1. α-cristobalite SiO2(101) surface with 4.9 single silanols/nm², etch step (*O)3SiF + HF(g) + MeOH(g) → (*O)2SiF2 + *OH + CH3OH(g) (HF breaking the Si-O back bond, with MeOH as the proton's relay), 1.63 nm² cell: transition-state theory on HSE06-D3(BJ)//r²SCAN+rVV10 with a CCSD(T) cluster correction (remark: r2SCAN+rVV10 missed its lab check on barriers; the products lie above the transition state) log10 of the elementary-step rate constant in s⁻¹ from the adsorbed state at T = 25 °C -16.5, log10 of the elementary-step rate constant in s⁻¹ from the adsorbed state at T = 250 °C -4.4, log10 of the elementary-step rate constant in s⁻¹ from the adsorbed state at T = 600 °C 2.1
2. H-terminated Si(110) except at the reaction site, reaction SiHCl3(g) → SiHCl2* + Cl* (dissociative adsorption) at two bonded surface atoms (bare Si and bare Si), 1.25 nm² cell: transition-state theory on HSE06-D3(BJ)//r²SCAN+rVV10 (remark: r2SCAN+rVV10 missed its lab check on barriers) log10 k_ads→TS (k in s⁻¹) at 800 °C 10.9, log10 k_ads→TS (k in s⁻¹) at 1000 °C 11.0
3. H-terminated Si0.5Ge0.5(100)-(2×1) surface with one H per dimer atom, etch step (*Si)2GeF2 + HF(g) + H2O(g) → (*Si)GeF3 + *SiH + H2O(g) (HF breaking the Ge-Si back bond, with H2O as the proton's relay; once the site has reacted with 1 HF), at a site where one Ge atom starts bonded to F at 1.74, F at 1.76, Si at 2.39, Si at 2.39 Å, 1.22 nm² cell: transition-state theory on r²SCAN+rVV10 (remark: this method missed its lab check on barriers; a lower path may exist; one random arrangement of the alloy) log10 k_ads→TS (s⁻¹) at 25 °C, adsorbed state as reactant -16.7, log10 k_ads→TS (s⁻¹) at 250 °C, adsorbed state as reactant -4.4, log10 k_ads→TS (s⁻¹) at 600 °C, adsorbed state as reactant 2.1